{"compound": "a-SiO₂ (4.1 OH/nm²)", "system": "reaction MoF6 → MoF5* + F* at a full inhibitor layer of (dimethylamino)trimethylsilane (bound by SiMe3(NMe2) + H* → SiC3H9* + C2H7N; 2.8 per nm²), 1.45 nm² cell", "method": "rev-vdW-DF2//r2SCAN+rVV10", "remark": "not checked against measurements; one patch of a glass that a learned potential made; the slab has a lower form", "reaction energy before product desorption, relative to the separated reactants [eV]": 0.53}
{"compound": "otherwise hydrogen-terminated Si(110) surface", "system": "reaction SiH4(g) → SiH3* + H* (dissociative adsorption) at two bonded surface atoms (bare Ge and bare Ge), 1.25 nm² cell", "method": "transition-state theory on r2SCAN+rVV10", "remark": "this method missed its lab check on barriers", "common logarithm of the rate constant in s⁻¹ for the adsorbed reactant to cross the barrier at 800 °C": 8.6}
{"compound": "otherwise bare Ge(001)-(2×1) strained −3.0% in plane", "system": "reaction Cl* + H* → HCl(g) (recombinative desorption) at the two atoms of one dimer (Ge-Cl and Ge-H), 2.41 nm² cell", "method": "transition-state theory on RPBE//r2SCAN+rVV10", "remark": "r2SCAN+rVV10 missed its lab check on barriers; the products lie above the transition state", "log k (base 10, s⁻¹), 300 °C": 1.1, "log k (base 10, s⁻¹), 400 °C": 2.9, "log k (base 10, s⁻¹), 500 °C": 4.2}
{"compound": "oxygen vacancy near the a-Al₂O₃/a-In₃GaZn₂O₈ interface", "system": "3.3 Å into the amorphous Al2O3 from interface 1, at a site bonded to 4 Al", "method": "TASK", "remark": "one site in one model; one charge is only metastable; not converged with the cell's size; a lower structure may be missing; the same calculation in HSE06 missed its lab check", "Fermi level above the amorphous In₃GaZn₂O₈ VBM at which charge states +2 and 0 have equal formation energy [eV]": 3.26}
{"compound": "non-crystalline In–Ga–Zn oxide with [In]:[Ga]:[Zn] = 5:1:6", "system": "Zn atom (bonded to 4 O; 3.29 Å from the defect) at an O vacancy holding two H (charge 0; as two H on metals; the missing O was bonded to 1 In and 3 Zn; nearest metals Zn at 1.9 Å, Zn at 1.9 Å, In at 2.1 Å, Zn at 2.2 Å and In at 3.6 Å)", "method": "r²SCAN", "remark": "not checked against measurements; a learned potential made the glass; with the core hole its sign may differ", "Zn 1s BE shift (initial state only) vs. mean Zn BE of the defect-free film [eV]": 0.06, "initial-state ΔBE(Zn 1s) vs. the same atom without the defect [eV]": 0.06}
{"compound": "Si(111), with one H on each top Si atom", "system": "etch step (*Si)GeH2F + H2O(g) → *SiH + GeH2F(OH)(g) (H2O breaking the last Ge-Si back bond), 1.15 nm² cell", "method": "RPBE//r2SCAN+rVV10", "remark": "r2SCAN+rVV10 missed its lab check on barriers", "Ea (from the adsorbed state) [eV]": 1.65, "transition-state energy relative to the separated reactants [eV]": 1.66, "Ea,rev (from adsorbed products) [eV]": 1.60}
{"compound": "a free-standing (001) film of 10 cation layers cut from rutile (P42/mnm) TiO2", "system": "in-plane lattice relaxed, with areas as cut, bare", "method": "r2SCAN on r2SCAN+rVV10 geometries", "remark": "not checked against measurements; these methods wrongly put other TiO2 phases below rutile", "energy above the bulk P42/mnm rutile phase [meV per cation]": 376.9}
{"compound": "isolated slab with 8 metal-atom layers built from bulk ferroelectric Pca21 ZrO₂ in the (011) orientation", "system": "polar axis c, at -1.5% biaxial strain, with 1 × (OH⁻ added on the positive face and H⁺ added on the negative face) per 37 Å² cell", "method": "r2SCAN+rVV10", "remark": "not checked against measurements", "cation-plane spacing d(7–8), numbered inwards from the face at the positive end of the polarisation [Å]": 1.668}
{"compound": "gas-phase reaction Hf(iBu)(NMe2)3 → HfH(NMe2)3 + Me2C=CH2", "method": "PBE0-D3(BJ)", "magnitude of the imaginary vibrational frequency at the first-order saddle point [1/cm]": 196, "d(C-H) of the breaking bond in the transition state [Å]": 1.933, "d(Hf-C) of the breaking bond in the transition state [Å]": 2.502, "RTS(Hf-H) for bond formation [Å]": 1.897}
{"compound": "gas-phase DEA reaction WClBr₄ + e⁻ → WClBr₃ + Br⁻", "method": "ωB97M-V//ωB97X-D3(BJ)", "remark": "not checked against measurements", "0 K thermochemical threshold energy [eV]": -1.39}
{"compound": "hydrogenated amorphous silicon carbide (SiC:H) with 42% H (modelled as Si40C44H60)", "system": "reaction Si-Si + NH3 → Si-NH2 + H-Si of one molecule with one Si-Si bond, at one 2.21 Å bond picked as typical, with the attacked Si bonded to 1 H, 2 C and 1 Si, and the leaving Si to 3 C and 1 Si at angles of 88°, 100° and 115° to the bond, in the product", "method": "r2SCAN+rVV10", "remark": "the glass is a bond-switching model; other bonds change too; the attacked bond doesn't fully break", "QTAIM charge of the attacked Si center [e]": 2.81, "QTAIM charge of the leaving Si atom [e]": 2.72, "atoms-in-molecules (AIM) net charge of the molecule's nitrogen [e]": -1.63, "Bader charge on the transferred H atom [e]": -0.74}
{"compound": "Zr(NMe2)4 adsorbed on bare amorphous InGaZnO4", "system": "coverage 0.86 per nm², intact", "method": "r2SCAN+rVV10", "remark": "partly dissociated, with a bond stretched by over 18%; one small patch, and a learned potential made the glass", "slab deformation energy [eV]": 1.84, "E_def(adsorbate) [eV]": 3.42, "adsorbate-surface interaction energy E_int at the adsorbed geometry [eV]": -9.65, "E_ads,nl (nonlocal dispersion part of the adsorption energy) [eV]": -1.10}
{"compound": "non-crystalline In–Ga–Zn oxide with [In]:[Ga]:[Zn] = 10:1:1", "system": "O atom (neighbours Zn at 2.00 Å (which has 4 O), In at 2.09 Å (4 O), In at 2.15 Å (4 O), In at 2.64 Å (6 O); 2.75 Å from the defect) at an O vacancy (charge +1; the missing O was bonded to 4 In; nearest metals In at 2.2 Å, In at 2.3 Å, In at 2.4 Å and In at 2.7 Å)", "method": "LAK on r2SCAN geometries", "remark": "a learned potential made the glass; it may ionize in a larger cell; this form is never the stable one in HSE06", "s-channel spin population in the atom's projector augmented-wave sphere [electrons]": 0.007, "p-orbital spin population in the atom's PAW sphere [electrons]": 0.044}
{"compound": "gas-phase reaction TaI5 + HF → TaFI4 + HI", "method": "r2SCAN-D4//PBE0-D3(BJ)", "298 K reaction enthalpy [kJ/mol]": -49.5}
{"compound": "Si dangling-bond defect (one Ge, one O and one Si neighbor) after Br addition near the boundary between HfO₂/SiO₂ and Si₀.₇₅Ge₀.₂₅(001) strained to the Si lattice parameter", "system": "0.6 Å into the Si0.75Ge0.25 from interface 1, the upper (001) face of Si0.75Ge0.25 against SiO2", "method": "HISS", "remark": "one site in one model; the site was built around H, so may be tight; a lower structure may be missing; not checked against measurements", "energy required to remove the Br atom to a free neutral atom at fixed defect charge 0 [eV]": 3.02, "binding energy relative to an isolated Br atom (positive if bound) with the Fermi level at the valence band maximum of Si₀.₇₅Ge₀.₂₅ [eV]": 2.67, "energy gain on capture of a neutral Br atom from vacuum (Fermi level at the centre of the Si₀.₇₅Ge₀.₂₅ gap, positive if exothermic) [eV]": 3.02, "bromine binding energy referenced to the isolated atom in the n-type limit (Fermi energy at the CBM of Si₀.₇₅Ge₀.₂₅, positive if favorable) [eV]": 3.02}
{"compound": "gaseous GeH2F", "system": "name: fluorogermyl radical", "method": "binary-encounter-Bethe (BEB) theory on Hartree-Fock orbitals with an ωB97M-V threshold", "remark": "not checked against measurements", "total electron impact ionisation cross-section at 10 eV [Å²]": 0.0812, "total electron impact ionisation cross-section at 12 eV [Å²]": 0.304, "total electron impact ionisation cross-section at 15 eV [Å²]": 0.737, "total electron impact ionisation cross-section at 20 eV [Å²]": 1.69, "total electron impact ionisation cross-section at 30 eV [Å²]": 3.27, "total electron impact ionisation cross-section at 50 eV [Å²]": 4.51}